Simulation summary

At the rev-vdW-DF2 level, the reaction RhCl3* + AlH2* → AlH2Cl* + RhCl2* on Al/Rh-terminated RhAl(110) (remark: this method puts whole depositions too far uphill) shows a reaction energy with each species adsorbed separately of -1.50 eV.

At the optB88-vdW//rev-vdW-DF2 level, Al–ligand bond cleavage in Al(CH₃CH(CH₂)CH₃)F₂* yielding AlF₂* + CH₃CH(CH₂)CH₃* on the Al-terminated γ-TiAl (110) facet (remark: this method puts whole depositions too far uphill) shows a reaction energy with each species adsorbed separately of 0.60 eV.

At the RPBE//rev-vdW-DF2 level, Ru(OH)(ad) + H(ad) → Ru(ad) + H₂O(ad) on Ru(10-15) (remark: this method puts whole depositions too far uphill) shows a reaction energy with each species adsorbed separately of 0.58 eV.

According to r2SCAN+rVV10//rev-vdW-DF2, ZnF₂* dissociation to ZnF* + F* at the (110) surface of tungsten (remark: this method puts whole depositions too far uphill; an adsorbate has partly split) has a reaction energy with each species adsorbed separately of -0.35 eV.

According to RPBE//rev-vdW-DF2, the reaction CCCHCHCHCHCHO* → CCCHCHCHCHCO* + H* on Cu(111) (remark: not checked against measurements) has a reaction energy with each species adsorbed separately of 0.00 eV.

At the rev-vdW-DF2 level, the H-elimination step cyclo[C(CHCH₃)CHCHCHCHCH]* → cyclo[C(CHCH₂)CHCHCHCHCH]* + H* on an Mo(110) slab (remark: not checked against measurements) shows a reaction energy with each species adsorbed separately of -0.69 eV.

At the r2SCAN+rVV10 level, the reaction AlMe3 → AlMe2* + Me* (AlMe3 = trimethylaluminium) at a full inhibitor layer of bis(dimethylamino)dimethylsilane (bound by SiMe2(NMe2)2 + H* → SiC4H12N* + C2H7N; 1.8 per nm²) on a-Al₂O₃ (7.2 OH/nm²) (1.11 nm² cell) (remark: not checked against measurements; one patch of a glass that a learned potential made; the slab has a lower form) shows an E(adsorbed products) − E(separated reactants) of -0.75 eV.

According to RPBE//rev-vdW-DF2, the elementary step SiF₂N(CH₃)₂* → SiFN(CH₃)₂* + F* on the Ni-terminated (100) surface of δ-Ni₂Si (axes b < a < c) (remark: not checked against measurements) has a reaction energy with each species adsorbed separately of 0.74 eV.